DFT results

A neutral missing silicon atom in zirconium silicon sulfide (space group P4/nmm, tetragonal) (biaxial ε∥ = -2.4% on (001), 24 atoms/cell) was studied in PBEsol, where its calculated gap between filled and empty levels equals 0.000 eV.